compound  symmetry  system  method  shortest As–O interatomic distance [Å]  k_stretch(As–O) for the nearest O [eV/Å²]  d(As–O) for the 2nd closest O atom [Å]  As–O stretching force constant for the 2nd nearest O atom [eV/Å²]  separation between arsenic and its 3rd closest neighbouring oxygen atom [Å]  As–O stretching force constant for the 3rd nearest O atom [eV/Å²]
alpha-Ga2O3  R-3c  As on Ga's site, neutral  HSE06  1.97  2.9  2.01  1.9  2.04  1.6